Computed values

r2SCAN predicts that neutral V_La (next to 3 Pd) in Pd₅PtLa₈ (I4̄) (periodic cell with 28 atoms) has a density of states N(E) averaged over approximately EF ± 0.4 eV of 0.867 states/eV per atom.
r2SCAN+SOC gives Mg2LaPd2 (I4/mmm) (remark: doubtful: it includes the strain energy of another functional's geometry) a formation enthalpy of -0.66 eV/atom.
HSE06 predicts that neutral Si_Bi in a sheet of SiBiTe₃ (periodic cell with 30 atoms) has a theoretical largest Eg near the Fermi energy of 0.802 eV and a maximum local spin moment of 0.148 μ_B.
PBEsol gives WTa₅C₆ (C2/m) (remark: doubtful) a density of states N(E) averaged over approximately EF ± 0.4 eV of 0.355 states/eV per atom.
LDA gives VLiRb₂Cl₆ (R3̄m) a density of states N(E) averaged over approximately EF ± 0.4 eV of 0.404 states/eV per atom, a spin polarisation near the Fermi level of 100 % and a maximum local spin moment of 1.961 μ_B.
LDA gives CaSiN₂ (I4̄2d) an electron effective mass of 1.28 m0.
optPBE-vdW predicts that Al_Mg in güggenite (Cu₂MgO₃) (sublattice concentration 1/8) has a density of states N(E) averaged over approximately EF ± 0.4 eV of 0.410 states/eV per atom.
HSE06 predicts that Zn₂Au₄LaMg (101̄0) (R3̄m) (5.1 Å thin film) has a theoretical band gap Eg of 0.00 eV.